{"compound": "MnRhPt2", "space_group": "P4/mmm", "method": "r²SCAN", "⟨V_Bader⟩(Mn) [Å3]": 9.6, "⟨V_Bader⟩(Rh) [Å3]": 14.7, "⟨V_Bader⟩(Pt) [Å3]": 16.9}
{"compound": "LiCaLaS3", "space_group": "Pnma", "method": "r²SCAN", "first-neighbor distance r(Li–S) [angstrom]": 2.31, "first-neighbor distance r(La–S) [angstrom]": 2.87, "first-neighbor distance r(Ca–S) [angstrom]": 2.88}